Calculated properties

Q: What does HSE06 hybrid DFT give for Ti2Rh (I4/mmm) (at 2.5 GPa)?
A: The average DOS within approximately ±0.2 eV of the Fermi level is 0.315 states/eV per atom and the average v_F is 5.689 10⁵ m/s.

Task: estimate the WC result for monoclinic Ag3Bi2 (C2/m).
Answer: average DOS within approximately ±0.2 eV of the Fermi level 0.372 states/eV per atom

Q: What does DFT-LDA give for cubic BaSrLiRuO6 (F-43m)?
A: The average DOS within approximately ±0.2 eV of the Fermi level is 0.501 states/eV per atom.

Task: estimate the DFT-LDA result for orthorhombic NiAgPt (Imma) (at 4.5 GPa).
Answer: average DOS within approximately ±0.2 eV of the Fermi level 1.400 states/eV per atom, degree of spin polarisation around E_F -49.10 % and maximum site-projected spin moment 0.441 μ_B

Q: What does DFT-LDA give for tetragonal ScZr4TiPb4 (P4/m)?
A: The average DOS within approximately ±0.2 eV of the Fermi level is 1.044 states/eV per atom.

Task: estimate the TM result for tetragonal Ta3Pt2 (I4/mmm).
Answer: average DOS within approximately ±0.2 eV of the Fermi level 0.715 states/eV per atom

Q: What does optB88-vdW give for monoclinic CoTi2Si2 (C2/m)?
A: The average DOS within approximately ±0.2 eV of the Fermi level is 0.779 states/eV per atom.

Task: estimate the r2SCAN+rVV10 result for trigonal SrScPt2Ga2 (P-3m1).
Answer: average DOS within approximately ±0.2 eV of the Fermi level 0.534 states/eV per atom

Q: What does rev-vdW-DF2 give for rhombohedral Te3As4 (R-3m) (+1.2% biaxial strain in the (0001) plane)?
A: The average DOS within approximately ±0.2 eV of the Fermi level is 0.089 states/eV per atom, the E_strained − E_unstrained is 2.149 meV atom⁻¹ and the average in-plane stress (σ_xx + σ_yy)/2 (tensile > 0) is 1.110 GPa.

Task: estimate the r2SCAN meta-GGA result for tetragonal Zr5Ni4Al (P4/m) (-0.8% uniaxial strain along [110]).
Answer: average DOS within approximately ±0.2 eV of the Fermi level 0.622 states/eV per atom, E_strained − E_unstrained 0.507 meV atom⁻¹ and uniaxial stress σ (positive in tension) -1.069 GPa

Task: estimate the DFT (PBEsol) result for Sr2FeWSe6 (Fm-3m).
Answer: average DOS within approximately ±0.2 eV of the Fermi level 0.799 states/eV per atom, degree of spin polarisation around E_F -12.01 % and maximum site-projected spin moment 3.000 μ_B

Q: What does vdW-DF-C09 give for monoclinic FeHgO (C2/m) (no spin)?
A: The average DOS within approximately ±0.2 eV of the Fermi level is 0.925 states/eV per atom.

Task: estimate the HISS result for monoclinic InGeBi (Cm).
Answer: average DOS within approximately ±0.2 eV of the Fermi level 0.343 states/eV per atom

Q: What does DFT-LDA give for tetragonal YMnPdGe2 (I-4m2)?
A: The average DOS within approximately ±0.2 eV of the Fermi level is 0.816 states/eV per atom, the degree of spin polarisation around E_F is -11.74 % and the maximum site-projected spin moment is 2.775 μ_B.

Q: What does r2SCAN meta-GGA give for Rh2CoSe6 (C2/m)?
A: The average DOS within approximately ±0.2 eV of the Fermi level is 0.274 states/eV per atom.

Q: What does DFT (PBEsol) give for hexagonal palladium silicide (P-62m) (-2% biaxial strain in the (10-10) plane)?
A: The average DOS within approximately ±0.2 eV of the Fermi level is 0.201 states/eV per atom, the E_strained − E_unstrained is 7.201 meV atom⁻¹ and the average in-plane stress (σ_xx + σ_yy)/2 (tensile > 0) is -4.372 GPa.